Computed values

| formula | system | theory | result |
|---|---|---|---|
| second transition state in the aqueous oxidation of the Si-As bond of SiH2(OH)-AsH2 (a cluster model of arsenic-doped silicon) by H2O2 | 3 further explicit waters, etchant at 1 mol/L, multistep oxidation; at this point: As-O forms, Si-As breaks, O-O breaks and 2 H transfers | ωB97M-V/SMD//B3LYP-D4 | Si-As Wiberg bond order (bond to the leaving group) 0.65; intrinsic atomic orbital charge on the central Si 1.10 e; intrinsic atomic orbital charge on the leaving As -0.26 e |
| first intermediate in the aqueous cleavage of the Si-As bond of SiH2(OH)-AsH2 (a cluster model of arsenic-doped silicon) by F⁻ | 3 further explicit waters, etchant at 1 mol/L, associative path; at this point: adduct | ωB97M-V/SMD//B3LYP-D4 | Si-As Wiberg bond order (bond to the leaving group) 0.70; intrinsic atomic orbital charge on the central Si 1.16 e; intrinsic atomic orbital charge on the leaving As -0.35 e; Si-F Wiberg bond order (new bond) 0.41 |
| first transition state in the aqueous cleavage of the Si-As bond of SiH2(OH)-AsH2 (a cluster model of arsenic-doped silicon) by HF | 3 further explicit waters, etchant at 1 mol/L, associative path; at this point: Si-F forms and 2 H transfers | ωB97M-V/SMD//B3LYP-D4 | Si-As Wiberg bond order (bond to the leaving group) 0.91; intrinsic atomic orbital charge on the central Si 1.00 e; intrinsic atomic orbital charge on the leaving As -0.16 e; Si-F Wiberg bond order (forming bond) 0.32 |
| first intermediate in the aqueous cleavage of the Si-As bond of Si(OH)3-AsH2 (a cluster model of arsenic-doped silicon) by OH⁻ | 3 further explicit waters, etchant at 1 mol/L, associative path; at this point: adduct | ωB97M-V/SMD//B3LYP-D4 | Si-As Wiberg bond order (bond to the leaving group) 0.62; intrinsic atomic orbital charge on the central Si 1.68 e; intrinsic atomic orbital charge on the leaving As -0.37 e |
| the first transition state in the aqueous oxidation of the Si-As bond of Si(OH)3-AsH2 (a cluster model of arsenic-doped silicon) by H2O2 | 3 further explicit waters, etchant at 1 mol/L, multistep oxidation; at this point: Si-O forms and H transfer | ωB97M-V/SMD//B3LYP-D4 | Si-As Wiberg bond order (bond to the leaving group) 0.84; intrinsic atomic orbital charge on the central Si 1.58 e; intrinsic atomic orbital charge on the leaving As -0.14 e; Si-O Wiberg bond order (forming bond) 0.36 |